Nb2GaC MAX phase (space group P63/mmc), -1.5% biaxial strain in the (0001) plane
functional: HSE06
remark: without LO-TO splitting
highest Γ-point phonon frequency: 680 cm^-1

BaSr2NiS4 (space group C2/c)
functional: HSE06
remark: not the ground state
ΔEf: -1.82 eV per atom

NiAg3 (space group C2/m)
functional: PBEsol
volume per atom: 15.1 Å^3/atom

Cd2HgS2Se (space group P1)
functional: rVV10
me*: 0.28 m0

monoclinic WO3 (space group P2_1/c), +1% uniaxial strain parallel to [010]
functional: PBEsol
remark: doubtful: the cells may differ in a second way, such as a distortion that only some of them made, so their differences needn't come from the stated change
strain energy: -0.112 meV/atom
axial stress under uniaxial loading (tensile positive): -0.104 GPa

VPd7 (space group I4/mmm)
functional: r²SCAN+rVV10
remark: doubtful: it includes the strain energy of another functional's geometry
ΔEf: -0.18 eV per atom

CaSc3 (space group P-6m2)
functional: HSE12s
near-Fermi-level density of states (DOS, window half-width ≈ 0.2 eV): 1.365 states/eV per atom
average band velocity magnitude at EF: 1.680 10⁵ m/s

CaZn4SeTe4 (space group Imm2)
functional: PBEsol
lowest optical phonon frequency at Γ (imaginary shown as negative): 13.17 cm^-1

Au3In (space group Pm-3m)
functional: r2SCAN
near-Fermi-level density of states (DOS, window half-width ≈ 0.2 eV): 0.297 states/eV per atom
average band velocity magnitude at EF: 12.51 10⁵ m/s

Zr3AlC (space group Pm-3m)
functional: PBEsol
near-Fermi-level density of states (DOS, window half-width ≈ 0.2 eV): 0.451 states/eV per atom
shear modulus (VRH average): 85.29 GPa
Hill-averaged Young's modulus: 213.9 GPa
stiffness matrix element C11: 297.5 GPa
stiffness matrix element C12: 68.57 GPa
stiffness matrix element C44: 69.94 GPa

FeGa (space group Pm-3m), at the lattice parameters of FeAl
functional: HSE06
remark: without LO-TO splitting
highest Γ-point phonon frequency: 262 cm^-1

CaCuTeF (space group P4/nmm)
functional: vdW-DF3-opt2
remark: without LO-TO splitting
highest Γ-point phonon frequency: 291 cm^-1

Nb2VW (space group Fm-3m)
functional: PBEsol
volume per atom: 15.9 Å^3/atom

Ti3Ir2CuGaAl2 (space group Amm2)
functional: PBEsol
ΘD (elastic): 433.1 K

MgYPdGa (space group F-43m)
functional: HSE06
lowest optical phonon frequency at Γ (imaginary shown as negative): 73.36 cm^-1

CsLiHfF6 (space group P312)
functional: MVS
directionally averaged hole effective mass (harmonic mean): 2.683 m0